compound & space group & system & theory & remark & result \\
\hline
SrIr3B2 & P6/mmm & - & r2SCAN+SOC & - & density of electronic states g(E) within roughly 0.2 eV on either side of the Fermi level 0.156 states/eV per atom \\
titanite-type CaGe2O5 & #15 & - & rigid-ion Morse (force field) & - & lowest zone-center optical phonon frequency (negative if imaginary) 80.40 cm⁻¹ \\
AlAsGa2P2 & #156 & under biaxial strain of +2.4% in the (0001) plane & PBEsol & - & atomic volume 21.8 A^3/atom \\
AuGaZr & #187 & - & v2-sregTM & - & density of electronic states g(E) within roughly 0.4 eV on either side of the Fermi level 0.369 states/eV per atom \\
ScMo5 & C2/m & -0.75% biaxial strain in the (001) plane & SevenNet-0 (machine-learned potential) & without LO-TO splitting & top zone-centre optical mode 233 cm⁻¹ \\
GaIn3P2Sb2 & #8 & - & SG4 & without LO-TO splitting & top zone-centre optical mode 318 cm⁻¹ \\
TiMoRu3Ni3 & P4mm & - & HSE06 & - & density of electronic states g(E) within roughly 0.2 eV on either side of the Fermi level 0.527 states/eV per atom \\
C3NbSi2 & #119 & - & LDA & - & density of electronic states g(E) within roughly 0.2 eV on either side of the Fermi level 0.446 states/eV per atom \\
ZnLaAg2 & R-3m & - & WC & - & formation enthalpy -0.20 eV per atom \\
ORb2Se2Zn2 & #12 & -1% [100] uniaxial strain & r2SCAN & - & computed smallest direct gap 2.518 eV \\
BCaNNi & #129 & - & r2SCAN & - & atomic volume 11.7 A^3/atom \\
LiScSe4Zn2 & #121 & at 0.5 GPa & PET-OMat-S (machine-learned potential) & - & atomic volume 24.8 A^3/atom \\